Simulation summary

Crystal  Space group  System  Method  Remark  Result
HfZrRe₂ intermetallic  Fm3̄m  -  r²SCAN  -  density 15.16 g/cm³; cohesive energy 7.06 eV/atom; states at Fermi level 0.628 per eV per atom
Li₂Mg₆Cu intermetallic  P6̄2m  -  r²SCAN  -  net moment 0.00 μB/atom
rubidium gadolinium oxide (RbGdO₂)  R3̄m  -  r²SCAN  -  density 6.44 g/cm³; energy above competing phases -113 meV/atom; cohesive energy 5.48 eV/atom
zinc indium tin oxide (ZnIn₂SnO₆)  Ibca  -  G0W0 with the Bethe-Salpeter equation (from r2SCAN)  -  calculated optical gap by G0W0 and the Bethe-Salpeter equation 2.86 eV; energy of the lowest direct exciton by G0W0 and the Bethe-Salpeter equation 2.86 eV; calculated binding energy of the exciton that the optical gap counts 0.18 eV
(NH₄)₂TiCl₆  Fm3̄m  -  r2SCAN+rVV10  -  net moment 0.00 μB/atom
strontium titanium oxide (SrTi₅O₁₁)  P2₁/c  (011) slab  r²SCAN  -  ionization energy 7.31 eV
EuI3  Cmcm  (011) surface  r2SCAN+rVV10  perhaps lowered by a distortion  surface energy 0.22 J/m2
CrGa₁₅Si₈Te₈  C2  -  r2SCAN+rVV10  -  shear modulus 31 GPa; Young's modulus 78 GPa
Y₃Pd₄ intermetallic  R3̄  -  r²SCAN  -  energy of the cheapest swap of two unlike atoms 1.85 eV
zirconium(I) chloride  Fm3̄m  -  r²SCAN  -  net moment 0.00 μB/atom
strontium tungsten oxide  P4/nbm  -  r2SCAN+rVV10  -  shear modulus 38 GPa; Young's modulus 98 GPa
Sr2PtGa  R3m  -  r2SCAN+rVV10  -  density 5.49 g/cm³; energy above competing phases 22 meV/atom; cohesive energy 3.97 eV/atom; states at Fermi level 0.85 per eV per atom
As₂Te₂S  R3̄m  Clᵢ defect  the study of a defect (r2SCAN+rVV10, against HSE06's band edges)  -  defect's formation energy in mid-gap, under the growth that favours it 1.57 eV; interstitial's formation energy in mid-gap, from its element 0.37 eV
magnesium hafnium oxide (Mg₂HfO₄)  C2/m  -  r²SCAN  -  bulk modulus 143 GPa
Zr4ReO3(PO4)(P2O7)3  P1  (100) surface  r²SCAN  -  surface energy 0.82 J/m2
LaNi3  R-3m  -  r²SCAN  the magnetic order is undecided  net moment 0.07 μB/atom